First-principles data

Task: estimate the MS-B86bl result for Al$_{2}$GaN$_{2}$As (#156).
Answer: DOS within ~0.2 eV of E$_{F}$ 0.155 states/eV per atom

Task: estimate the r2SCAN+SOC result for TiAg4Al (Cmmm).
Answer: DOS within ~0.2 eV of E$_{F}$ 0.381 states/eV per atom

Q: What does r2SCAN+SOC give for CaLa$_{2}$Te$_{3}$ (#164)?
A: The DOS within ~0.2 eV of E$_{F}$ is 0.452 states/eV per atom.

Q: What does HSE06 give for Sc3GeSe2 (Immm) (+1.5% uniaxial strain along [100])?
A: The DOS within ~0.2 eV of E$_{F}$ is 0.255 states/eV per atom, the elastic strain energy is 1.777 meV atom⁻¹ and the σ$_{uniaxial}$ (tensile > 0) is 1.863 GPa.